## Al$_3$Ni$_2$Si (R3m, No. 160)
DFT (r2SCAN) results
bulk modulus: 136 GPa

## ordered Dy$_5$Se$_{5.5}$S$_{1.5}$ (P2/m, No. 10)
r2SCAN+rVV10 results
bulk modulus: 77 GPa

## Be$_5$HgI$_{12}$ (I222, No. 23)
DFT (r2SCAN) results
bulk modulus: 5 GPa

## Li$_3$Na$_4$Se (P4/nmm, No. 129)
DFT (r2SCAN) results
bulk modulus: 11 GPa

## Ti4GeB4N (R-3m)
DFT-PBEsol results
bulk modulus: 222 GPa

## Cu$_3$Mg$_2$O$_6$Ta (C2/m, No. 12)
DFT (r2SCAN) results
bulk modulus: 135 GPa

## Bi$_4$Mn$_5$Ni$_2$ (F$\bar{4}$3m, No. 216)
DFT (r2SCAN) results
bulk modulus: 65 GPa

## Al$_2$CuNaTe$_4$ (C2/m, No. 12)
r2SCAN+rVV10 results
bulk modulus: 26 GPa

## O$_4$VW (Pc, No. 7)
r2SCAN+U+rVV10 results
bulk modulus: 225 GPa

## W2PN (P-6m2)
DFT (r2SCAN) results
bulk modulus: 313 GPa

## Co$_5$Pt (R$\bar{3}$m, No. 166)
DFT (r2SCAN) results
bulk modulus: 221 GPa

## Hf2Te (Pnma)
DFT (r2SCAN) results
bulk modulus: 117 GPa

## O$_6$TaV$_2$ (P4$_1$, No. 76)
r2SCAN+U results
bulk modulus: 225 GPa

## TaW$_2$ (P4/mmm, No. 123)
DFT (r2SCAN) results
bulk modulus: 280 GPa

## Ag$_3$Au$_2$ (I4/mmm, No. 139)
r2SCAN+rVV10 results
bulk modulus: 134 GPa

## CrLiO$_4$Pd (Imma, No. 74)
r2SCAN+U results
bulk modulus: 130 GPa